Calculated properties

Al3As2Sb in I-4m2, pressurized to 2 GPa by DFT-PBEsol → lowest optical-branch frequency at the BZ center (negative for an imaginary mode) 63.18 cm^-1, κ_l,avg (300 K) 29.85 W/m-K, lattice thermal conductivity perpendicular to the c axis at 300 K 33.66 W/m-K, mean phonon thermal conductivity κ_ph at 300 K, excluding phonon-isotope scattering 30.19 W/m-K